According to HSE06-D3(BJ)//r2SCAN+rVV10, the reaction AlEt3 → AlEt2* + Et* (dissociative adsorption) on bare p(2×2)-reconstructed Si(100) with tilted dimers (1.18 nm² cell) (remark: not checked against measurements) has an adsorption energy before reaction (negative if bound) of -1.52 eV, a reaction energy (from the separated reactants to the product) of -3.16 eV and a reaction energy (from the separated reactants to the product, at the best site found) of -3.41 eV.
According to r2SCAN+rVV10, the etch step (*N)2(*NH)SiH + HF(g) → (*N)2(*NH)SiF + H2(g) (HF replacing H) on β-Si₃N₄(0001) with 6.0 Si-H and 6.0 NH per nm² (1.50 nm² cell) (remark: not checked against measurements) has an adsorption energy before reaction (negative if bound) of -0.52 eV, a reaction energy (from the separated reactants to the separated products) of -1.62 eV, a reaction energy (from the separated reactants to the adsorbed products, before desorption) of -1.69 eV and a desorption energy of the gaseous product of 0.06 eV.